When a neutral Nb-site vacancy (6-fold site) in TaNbCN (space group P3, trigonal) (36-atom cell, from the pure elements) is calculated with PBE, the E_form is 6.58 eV.